BN in F-43m, interstitial Ag, with the pure elements as reservoirs; r2SCAN with HSE06 band edges (remark: a lower state may be missing; not converged with the cell's size; the guest may have taken a host atom's site; not checked against measurements); midgap formation energy 19.68 eV; energetically most favorable charge state, Fermi level halfway between VBM and CBM 1 e
Pb2ZrTiO6 in R3m, Au on Ti's site, with the pure elements as reservoirs; HSE06 (remark: a hybrid suits this metal reservoir poorly; not checked against measurements); midgap formation energy 10.04 eV; energetically most favorable charge state, Fermi level halfway between VBM and CBM -3 e; E_form at the VBM (q = +1) 10.39 eV; E_form at the VBM (q = -1) 13.00 eV; E_form at the VBM (q = -3) 15.92 eV
Ta3N5 in Cmcm, interstitial Fe, with the pure elements as reservoirs; r2SCAN with HSE06 band edges (remark: a lower state may be missing; not checked against measurements); midgap formation energy 0.07 eV; energetically most favorable charge state, Fermi level halfway between VBM and CBM 2 e
indium monoantimonide, K interstitial defect (Kᵢ), with the pure elements as reservoirs; r2SCAN+rVV10 with HSE06 band edges (remark: an unsure finite-size correction; a lower state may be missing; not checked against measurements); midgap formation energy -0.17 eV; energetically most favorable charge state, Fermi level halfway between VBM and CBM 1 e
ferroelectric lithium metaniobate in R3c, Pt interstitial defect (Ptᵢ), with the pure elements as reservoirs; r2SCAN with HSE06 band edges (remark: a lower state may be missing; an unsure finite-size correction; the guest may have taken a host atom's site; not checked against measurements); midgap formation energy 1.48 eV; energetically most favorable charge state, Fermi level halfway between VBM and CBM 4 e
monoclinic Al₇N₈Sc in Cm, P interstitial defect (Pᵢ), an ordered alloy, with the pure elements as reservoirs; rev-vdW-DF2 with HSE06 band edges (remark: a lower state may be missing; not checked against measurements); midgap formation energy 5.89 eV; energetically most favorable charge state, Fermi level halfway between VBM and CBM 0.00 e
InAl3As4 in P-43m, Pd on In's site, an ordered alloy, with the pure elements as reservoirs; r2SCAN with HSE06 band edges (remark: not checked against measurements); midgap formation energy 2.01 eV; energetically most favorable charge state, Fermi level halfway between VBM and CBM -1 e
tetragonal AlInP₂ in P-4m2, O atom occupying a P lattice site (O_P), with the pure elements as reservoirs; r2SCAN with HSE06 band edges (remark: not checked against measurements); midgap formation energy -1.53 eV; energetically most favorable charge state, Fermi level halfway between VBM and CBM -1 e
monoclinic arsenic(III) selenide, Pd atom occupying an As lattice site (Pd_As), on the 4e site with 3 Se neighbours at a mean 2.42 Å, with the pure elements as reservoirs; rev-vdW-DF2 with HSE06 band edges (remark: not checked against measurements); midgap formation energy 0.87 eV; energetically most favorable charge state, Fermi level halfway between VBM and CBM 0.00 e
B-niobia, Ce atom occupying a Nb lattice site (Ce_Nb), with the pure elements as reservoirs; HSE06 (remark: a hybrid suits this metal reservoir poorly; not checked against measurements); midgap formation energy -0.35 eV; energetically most favorable charge state, Fermi level halfway between VBM and CBM -1 e; E_form at the VBM (q = +3) -3.40 eV; E_form at the VBM (q = -1) 1.69 eV; E_form at the VBM (q = -2) 5.10 eV
wurtzite CdSe in P63mc, Te on Se's site, with the pure elements as reservoirs; r2SCAN+rVV10 with HSE06 band edges (remark: not checked against measurements); midgap formation energy 0.52 eV; energetically most favorable charge state, Fermi level halfway between VBM and CBM 0.00 e
magnesium aluminium oxide spinel, W atom occupying an Al lattice site (W_Al), with the pure elements as reservoirs; r2SCAN with HSE06 band edges (remark: not checked against measurements); midgap formation energy 5.53 eV; energetically most favorable charge state, Fermi level halfway between VBM and CBM 1 e
alpha-gallia in R-3c, Rh atom occupying a Ga lattice site (Rh_Ga), with the pure elements as reservoirs; rev-vdW-DF2 with HSE06 band edges (remark: not checked against measurements); midgap formation energy 3.24 eV; energetically most favorable charge state, Fermi level halfway between VBM and CBM 0.00 e
orthorhombic Sb2Se3 in Pnma, interstitial Ti, with the pure elements as reservoirs; rev-vdW-DF2 with HSE06 band edges (remark: a lower state may be missing; not checked against measurements); midgap formation energy -1.41 eV; energetically most favorable charge state, Fermi level halfway between VBM and CBM 4 e
inverse spinel dizinc stannate in P4₁22, P interstitial defect (Pᵢ), with the pure elements as reservoirs; rev-vdW-DF2 with HSE06 band edges (remark: a lower state may be missing; an unsure finite-size correction; not checked against measurements); midgap formation energy -0.47 eV; energetically most favorable charge state, Fermi level halfway between VBM and CBM 5 e
tetragonal MgSe₂Zn in P-4m2, Sb atom occupying a Mg lattice site (Sb_Mg), an ordered alloy, with the pure elements as reservoirs; HSE06 (remark: not checked against measurements); midgap formation energy 3.82 eV; energetically most favorable charge state, Fermi level halfway between VBM and CBM 1 e; E_form at the VBM (q = +3) 1.52 eV; E_form at the VBM (q = +2) 1.68 eV; E_form at the VBM (q = +1) 2.35 eV; E_form at the VBM (q = 0) 4.45 eV
rhombohedral Bi₃SbTe₆ in R-3m, W interstitial defect (Wᵢ), an ordered alloy, with the pure elements as reservoirs; r2SCAN+rVV10 with HSE06 band edges (remark: a lower state may be missing; not checked against measurements); midgap formation energy 2.90 eV; energetically most favorable charge state, Fermi level halfway between VBM and CBM 2 e
stibnite antimony(III) sulfide in Pnma, F atom occupying a S lattice site (F_S), on the 4c site with 3 Sb neighbours at a mean 2.75 Å, with the pure elements as reservoirs; rev-vdW-DF2 with HSE06 band edges (remark: not checked against measurements); midgap formation energy -2.24 eV; energetically most favorable charge state, Fermi level halfway between VBM and CBM 1 e
InAl7N8 in Cm, Pt on In's site, an ordered alloy, with the pure elements as reservoirs; rev-vdW-DF2 with HSE06 band edges (remark: not checked against measurements); midgap formation energy 3.87 eV; energetically most favorable charge state, Fermi level halfway between VBM and CBM 0.00 e
tetragonal AlGaSb₂ in P-4m2, Sr atom occupying a Ga lattice site (Sr_Ga), an ordered alloy, with the pure elements as reservoirs; r2SCAN+rVV10 with HSE06 band edges (remark: not converged with the cell's size; not checked against measurements); midgap formation energy 0.46 eV; energetically most favorable charge state, Fermi level halfway between VBM and CBM -1 e
ceria (cerium(IV) oxide) in Fm-3m, Ca atom occupying a Ce lattice site (Ca_Ce), with the pure elements as reservoirs; r2SCAN with HSE06 band edges (remark: not checked against measurements); midgap formation energy 4.79 eV; energetically most favorable charge state, Fermi level halfway between VBM and CBM -2 e
cubic AlAs₈Ga₇ in F-43m, Gd atom occupying a Ga lattice site (Gd_Ga), an ordered alloy, on the 24g site with 4 As neighbours at a mean 2.46 Å, with the pure elements as reservoirs; r2SCAN with HSE06 band edges (remark: the guest's 4f shell is frozen; not checked against measurements); midgap formation energy -0.29 eV; energetically most favorable charge state, Fermi level halfway between VBM and CBM 0.00 e
cubic CdMg₃Te₄ in P-43m, Bi atom occupying a Cd lattice site (Bi_Cd), an ordered alloy, with the pure elements as reservoirs; rev-vdW-DF2 with HSE06 band edges (remark: not checked against measurements); midgap formation energy 1.41 eV; energetically most favorable charge state, Fermi level halfway between VBM and CBM 1 e
BiSbTe3 in P2/m, Li on Sb's site, an ordered alloy, with the pure elements as reservoirs; rev-vdW-DF2 with HSE06 band edges (remark: an unsure finite-size correction; not checked against measurements); midgap formation energy -1.16 eV; energetically most favorable charge state, Fermi level halfway between VBM and CBM -2 e
rhombohedral bismuth triselenide in R-3m, Gd atom occupying a Bi lattice site (Gd_Bi), with the pure elements as reservoirs; r2SCAN+rVV10 with HSE06 band edges (remark: the guest's 4f shell is frozen; not checked against measurements); midgap formation energy -4.15 eV; energetically most favorable charge state, Fermi level halfway between VBM and CBM 0.00 e
cubic MgSe₈Zn₇ in F-43m, Sn atom occupying a Zn lattice site (Sn_Zn), an ordered alloy, on the 4b site with 4 Se neighbours at a mean 2.47 Å, with the pure elements as reservoirs; HSE06 (remark: not checked against measurements); midgap formation energy 2.13 eV; energetically most favorable charge state, Fermi level halfway between VBM and CBM 1 e; E_form at the VBM (q = +2) -0.32 eV; E_form at the VBM (q = +1) 0.88 eV; E_form at the VBM (q = 0) 2.44 eV
wurtzite BeO in P63mc, Ag on Be's site, with the pure elements as reservoirs; rev-vdW-DF2 with HSE06 band edges (remark: not converged with the cell's size; not checked against measurements); midgap formation energy 8.01 eV; energetically most favorable charge state, Fermi level halfway between VBM and CBM -1 e
Ge4Se3S in P-1, Pt on Ge's site, an ordered alloy, on the 2i site with 1 S + 2 Se neighbours at a mean 2.53 Å, with the pure elements as reservoirs; r2SCAN+rVV10 with HSE06 band edges (remark: not checked against measurements); midgap formation energy 0.76 eV; energetically most favorable charge state, Fermi level halfway between VBM and CBM -2 e
monoclinic Al₇BN₈ in Cm, Fe atom occupying a B lattice site (Fe_B), an ordered alloy, with the pure elements as reservoirs; r2SCAN with HSE06 band edges (remark: not checked against measurements); midgap formation energy 0.58 eV; energetically most favorable charge state, Fermi level halfway between VBM and CBM 0.00 e
cubic SrTiO3 in Pm-3m, Mo on Sr's site, with the pure elements as reservoirs; HSE06 (remark: a hybrid suits this metal reservoir poorly; not checked against measurements); midgap formation energy 2.49 eV; energetically most favorable charge state, Fermi level halfway between VBM and CBM 4 e; E_form at the VBM (q = +4) -4.17 eV; E_form at the VBM (q = +3) -2.17 eV; E_form at the VBM (q = +2) -0.01 eV; E_form at the VBM (q = +1) 2.80 eV
alpha-quartz germanium oxide in P3₁21, Pd atom occupying a Ge lattice site (Pd_Ge), with the pure elements as reservoirs; HSE06 (remark: a hybrid suits this metal reservoir poorly; not checked against measurements); midgap formation energy 7.65 eV; energetically most favorable charge state, Fermi level halfway between VBM and CBM 0.00 e; E_form at the VBM (q = 0) 7.65 eV; E_form at the VBM (q = -1) 10.58 eV; E_form at the VBM (q = -2) 15.22 eV
cadmium(II) telluride, Zn interstitial defect (Znᵢ), with the pure elements as reservoirs; r2SCAN+rVV10 with HSE06 band edges (remark: a lower state may be missing; not checked against measurements); midgap formation energy 1.02 eV; energetically most favorable charge state, Fermi level halfway between VBM and CBM 2 e